DFT-HSE06 gives a Sn_Cu× center in Sn2CuPd (P-3m1) (36-atom cell, μi = μi(pure element)) (remark: doubtful: it includes the strain energy of another functional's geometry) a formation energy of 1.10 eV.
DFT-r2SCAN predicts that a Cu_i× center in LiFrPo (P4/nmm) (24-atom cell, μi = μi(pure element)) has a formation energy of 3.37 eV.
DFT-HSE06 gives a V_Ba× center in Cu4BaSe3 (Cmcm) (32-atom cell, μi = μi(pure element)) (remark: doubtful: it includes the strain energy of another functional's geometry) a formation energy of 5.35 eV.
DFT-HSE06 predicts that a V_H× center in HNiOF (R3m) (28-atom cell, μi = μi(pure element)) (remark: doubtful: it includes the strain energy of another functional's geometry) has a formation energy of 2.92 eV.
PET-OMat-S (machine-learned potential) predicts that a V_Pt× center (4-fold site) in Pt2RbSe3 (R-3m) (24-atom cell, μi = μi(pure element)) has a formation energy of 1.71 eV.
DFT-r2SCAN predicts that a v_V× center in V4Co3CaO12 (Im-3) (40-atom cell, μi = μi(pure element)) (remark: doubtful) has a formation energy of 5.27 eV.
DFT-HSE06 predicts that a V_Ge× center (site 2 of 5) in Ge13Si (R3) (supercell of 42 atoms, under silicon-rich conditions) (remark: doubtful: it includes the strain energy of another functional's geometry) has a formation energy of 3.41 eV.
DFT-PBEsol predicts that a V_Co× center (site 3 of 3) in Co4WTi (P-6m2) (36-atom cell, μi = μi(pure element)) has a formation energy of 1.84 eV.